DFT results

Compound & Case & Functional & Remark & 0 K thermochemical threshold energy [eV] \\
\hline
gas-phase electron-impact dissociative ionization SiH3F + e⁻ → H⁺ + SiH2F + 2e⁻ & - & r2SCAN-D4//ωB97X-D3(BJ) & not checked against measurements & 17.40 \\
gas-phase dissociative ionization e⁻ + IrCp(CO)(NH3) → IrCp(CO) + NH3⁺ + 2 e⁻ & - & B2GP-PLYP-D3(BJ)//ωB97X-D3(BJ) & not checked against measurements; a ground state's spin is unsure & 11.78 \\
the gas-phase ion-pair formation e⁻ + SiCl3(acac) → SiCl3⁺ + acac⁻ + e⁻ & acac: acetylacetonato & B2GP-PLYP-D3(BJ)//ωB97X-D3(BJ) & not checked against measurements & 9.24 \\
AlI + F⁻ channel of DEA to gaseous AlFI & - & PBE0-D3(BJ)//ωB97X-D3(BJ) & not checked against measurements & 1.45 \\